HISS predicts that N<sub>O</sub>-N<sub>O</sub> in monoclinic HfO<sub>2</sub> (P2<sub>1</sub>/c, #14) (at O sites with 3 Hf neighbors (average 2.08 Å) and 3 Hf neighbors (average 2.08 Å), spin moment 1 μB in the +3 charge state and 2 μB in the +2 charge state, with the +2 charge state in a metastable structure) (remark: it has rearranged away from the named sites; this method missed its lab check) has a (3+/2+) triple donor level above the valence band of 2.84 eV and a (3+/2+) triple donor level below the conduction band of 3.74 eV.